Simulation summary

We ran HSE06 hybrid DFT on GaZrMoO6 [P42nm] and found that its ε∞ is 5.19, its optical index n is 2.28, its optical birefringence is 0.108, its reflectance in the transparent region below the gap is 0.152 and its optical polarizability is 14.2 Å³ per formula unit.
We ran r²SCAN and HSE06 on Mn2InCr3Se8 [R-3m] and found that its low-frequency dielectric constant is 11.7.